Simulation summary

compound & case & method & remark & result \\
\hline
gas-phase reaction RhO2 → Rh + O2 & - & transition-state theory on r2SCAN-D4//PBE0-D3(BJ) with Lindemann falloff & the same calculation in ωB97M-V missed its lab check on main-group rates; the saddle lies below the separated products; spin-orbit coupling is treated only roughly; a ground state's spin is unsure & base-10 logarithm of the reaction rate constant in s⁻¹ at 300 °C in N2 at 100 Pa -24.7 \\
hydrogen ingress at the (110) face of niobium & H coverage 1.6 atoms/nm², from the most stable subsurface site up to 2.15 Å deep to the most stable site at 2.15–4.3 Å depth, tunneling neglected & BEEF-vdW + harmonic transition-state theory on rescaled rev-vdW-DF2 geometries and vibrations & - & log₁₀(k/s⁻¹) at 200 °C 12.0; log₁₀(k/s⁻¹) at 300 °C 12.2; log₁₀(k/s⁻¹) at 400 °C 12.4 \\
gas-phase reaction Al(CH3)BrCl → AlCl + CH3Br & - & transition-state theory on CCSD(T)//PBE0-D3(BJ) with Lindemann falloff & the same calculation in ωB97M-V missed its lab check on main-group rates & base-10 logarithm of the reaction rate constant in s⁻¹ at 300 °C in N2 at 100 Pa -25.1 \\
outward diffusion of S at the Al-terminated RuAl(100) surface & 1.4 S atoms/nm², from its most stable site 2.15 to 4.3 Å deep to that up to 2.15 Å deep & rev-vdW-DF2 + harmonic transition-state theory & not checked against measurements; the saddle leads to a state with a displaced host atom & log₁₀(k/s⁻¹) at 200 °C 6.0; log₁₀(k/s⁻¹) at 300 °C 7.2; log₁₀(k/s⁻¹) at 400 °C 8.1 \\
inward carbon diffusion at TaSi2(10-12) (Si-terminated) & 1.0 × 10¹⁴ C atoms/cm², from the preferred adsorption site to the preferred site up to 2.15 Å below the surface & RPBE + harmonic transition-state theory on rescaled rev-vdW-DF2 geometries and vibrations & not checked against measurements & log₁₀(k/s⁻¹) at 200 °C 2.4; log₁₀(k/s⁻¹) at 300 °C 4.3; log₁₀(k/s⁻¹) at 400 °C 5.6 \\
migration of the H atom deeper into C54-type TiSi2 at its Si-terminated (111) surface & axes a < b < c, 1.5 H atoms/nm², from its most stable site on the surface to that up to 2.15 Å deep, no tunneling & BEEF-vdW + harmonic transition-state theory on rescaled rev-vdW-DF2 geometries and vibrations & not checked against measurements; the clean surface is partly reconstructed & log₁₀(k/s⁻¹) at 200 °C 4.2; log₁₀(k/s⁻¹) at 300 °C 5.7; log₁₀(k/s⁻¹) at 400 °C 6.8 \\
BPSG (Si28B6P4O75 model, Si:B:P = 14:3:2) & reaction Si-O + NH3 → Si-NH2 + H-O of one molecule with one Si-O bond, single site chosen for low TS energy, bond length: 1.63 Å, attacked Si coordination: 4 O, leaving O coordination: 1 P + 1 Si, bond angle at that O: 151° & transition-state theory on r2SCAN+rVV10 & not checked against measurements; the glass is a bond-switching model; may be several orders of magnitude too high; rough, as the saddle's unstable mode wasn't resolved; no tunnelling or back reaction & log₁₀ of the elementary-step rate constant in s⁻¹ once the molecule has reached the bond, at 25 °C 2.4; common logarithm of the rate per bond in s⁻¹ at sorption equilibrium with 1 bar of gas at 25 °C 1.4 \\
H diffusion away from the bulk at the Al-terminated Al3Ti(110) surface & H coverage 1.4 nm⁻², lowest-energy subsurface site (depth ≤ 2.15 Å) → lowest-energy adsorption site, no tunneling correction & RPBE + harmonic transition-state theory on rescaled rev-vdW-DF2 geometries and vibrations & not checked against measurements & log₁₀(k/s⁻¹) at 200 °C 10.3; log₁₀(k/s⁻¹) at 300 °C 10.8; log₁₀(k/s⁻¹) at 400 °C 11.1 \\
boron diffusion from below toward the Mo(110) surface & 1.8 boron atoms per square nanometer, reaching the best surface site from the best buried site no deeper than 2.15 Å & r2SCAN+rVV10 + harmonic transition-state theory on rescaled rev-vdW-DF2 geometries and vibrations & not checked against measurements & log₁₀(k/s⁻¹) at 200 °C 7.4; log₁₀(k/s⁻¹) at 300 °C 8.4; log₁₀(k/s⁻¹) at 400 °C 9.2 \\
gas-phase reaction Al(Me-amd)(CH3)2 → Al(CH3NC(CH2)NCH3)(CH3) + CH4 & Me-amd: N,N'-dimethylacetamidinate & transition-state theory on ωB97M-V//PBE0-D3(BJ) with Lindemann falloff & this method missed its lab check on main-group rates & base-10 logarithm of the reaction rate constant in s⁻¹ at 300 °C in N2 at 100 Pa -11.8 \\
outward diffusive transport of H at the mixed Al–Ni termination of NiAl(110) & H coverage 1.4 nm⁻², lowest-energy subsurface site (depth ≤ 2.15 Å) → lowest-energy adsorption site, no tunneling correction & BEEF-vdW + harmonic transition-state theory on rescaled rev-vdW-DF2 geometries and vibrations & not checked against measurements & log₁₀(k/s⁻¹) at 200 °C 9.8; log₁₀(k/s⁻¹) at 300 °C 10.4; log₁₀(k/s⁻¹) at 400 °C 10.8 \\
the gas-phase reaction Al(N(CH3)2)2F → AlH(N(CH3)2)F + CH3NCH2 & - & transition-state theory on ωB97M(2)//PBE0-D3(BJ) with Lindemann falloff & the same calculation in ωB97M-V missed its lab check on main-group rates & base-10 logarithm of the reaction rate constant in s⁻¹ at 300 °C in N2 at 100 Pa -2.9 \\